Calculated properties

r²SCAN gives Zr4V3CrAs4 (P4/mmm) a shear modulus μ of 73 GPa and a Young's modulus of 186 GPa.